Computed values

Cu4/Ru(0001) (most stable structure that is 3D or stands on the surface) was studied in r2SCAN+rVV10 (remark: the program warned about an electronic state), where its closest Cu···Cu contact within the cluster equals 2.36 angstrom, its distance to the nearest surface Ru atom equals 2.55 angstrom, its net atomic charge summed over the cluster, Bader method equals 0.15 e, its Σm_Hirshfeld over the cluster atoms (spin only) equals 0.0 Bohr magnetons and its cluster–substrate binding energy excluding the relaxation of the detached cluster (positive = bound) equals 8.55 eV.